[r2SCAN meta-GGA] Rh2CoIn (space group Fm-3m), (331) surface: work function = 4.5 eV
[r2SCAN meta-GGA] Cr4MnFe2 (space group I4/mmm): bulk modulus = 96 GPa
[r2SCAN+U+rVV10] Cr(CO2)(C2O4) (space group Cmcm): density = 1.91 g/cm³, energy above competing phases = 254 meV/atom
[r2SCAN meta-GGA] Ti3TaFe4Sb4 (space group P-43m): shear modulus = 70 GPa, Young's modulus = 176 GPa
[r2SCAN meta-GGA] SrScCoRuAg (space group Cmcm) (remark: the magnetic order is undecided): net moment = 0.3 μB/atom
[r2SCAN meta-GGA] InGeO (space group C2/m): volume = 21 Å³/atom
[DFT (PBEsol)] NaSrAuHgAs2 (space group Pmma): density = 7.46 g/cm³, energy above competing phases = 45 meV/atom, states at Fermi level = 0.05 per eV per atom
[r2SCANh] LiSr3OsO6 (space group R-3c): calculated band gap = 2.5 eV
[r2SCAN meta-GGA] Sc2PdGe (space group P21/m), (001) surface: surface energy = 1.4 J/m2
[HSE06 hybrid DFT] NaPbSmO4 (space group P4122) (remark: 4f levels left out): calculated least direct gap = 3.11 eV, calculated band gap with spin-orbit coupling = 3.00 eV
[r2SCAN meta-GGA] Ca2CoFe2N3 (space group Pccn): net moment = 0.0 μB/atom
[r2SCAN meta-GGA] barium zirconium trisulfide (space group Cmcm): volume = 25 Å³/atom
[r2SCAN+U] La2Cu2O5 (space group Cc): energy of formation = -2.4 eV/atom
[a photovoltaic cell's simulation (drift-diffusion, with HSE06's gap and AMSET on r2SCAN's bands)] LiCd2InTe4 (space group I-42m): cell efficiency under the lamp = 28.5 %, fill factor under the lamp = 78 %, short-circuit current per watt under the lamp = 444 mA/W, open-circuit voltage under the lamp = 0.82 V
[HSE06 hybrid DFT] SrCuZnF7 (space group P21/c): calculated band gap = 3.8 eV
[r2SCAN meta-GGA] Mn3Fe2Ge (space group P2/c): volume = 13 Å³/atom
[r2SCAN meta-GGA] MgGa2SiO6 (space group Aem2): volume = 10 Å³/atom
[r2SCAN meta-GGA] Lu8Zr2V2Mo3Fe15 (space group R-3m): net moment = 0.0 μB/atom
[r2SCAN meta-GGA] ScMn2Si (space group C2): largest atomic moment = 3.07 μB, magnetisation = 0.00 T, size of the spin polarisation at Fermi level = 0.00 %, lead of parallel spins over the best other order = -38 meV per magnetic atom
[r2SCAN meta-GGA] NbCrSn4 (space group F222): largest atomic moment = 3.19 μB, magnetisation = 0.00 T, size of the spin polarisation at Fermi level = 0.00 %, lead of parallel spins over the best other order = -25 meV per magnetic atom
[r2SCAN meta-GGA] molybdenum(II) oxide (space group P21/m): net moment = 0.0 μB/atom
[r2SCAN meta-GGA] Ta5W2Fe6 (space group R-3m): shear modulus = 106 GPa, Young's modulus = 272 GPa
[r2SCAN meta-GGA] Sc4Pt7Ge6 (space group Im-3m): energy of formation = -0.9 eV/atom
[r2SCAN+rVV10] CdTh5Se4 (space group I4/m): energy of formation = -1.4 eV/atom
[r2SCAN meta-GGA] KTiO2 (space group R-3m): bulk modulus = 113 GPa
[r2SCAN+rVV10] RuO(NO3)2 (space group P4bm): largest atomic moment = 0.50 μB, magnetisation = 0.00 T, lead of parallel spins over the best other order = -31 meV per magnetic atom
[HSE06 hybrid DFT] Cu3NiO5 (space group P-1): calculated least direct gap = 0.61 eV, density = 5.77 g/cm³
[r2SCAN meta-GGA] YIrB (space group I41md): calculated band gap = 0.0 eV
[r2SCAN+rVV10] Cu2HgBeO5 (space group C2/m): net moment = 0.0 μB/atom
[r2SCAN+U] LaCo2AlO5 (space group P21/c): energy of formation = -2.5 eV/atom
[r2SCAN meta-GGA] CoNi (space group Fd-3m): net moment = 1.3 μB/atom; vs expt.: Co0.5Ni0.5 (alloy, fcc, Fm-3m): saturation moment per atom = 1.173 μB (298 K)
[r2SCAN meta-GGA] Sr8Co3Ga4CrAs4O12 (space group P-42m): net moment = 0.0 μB/atom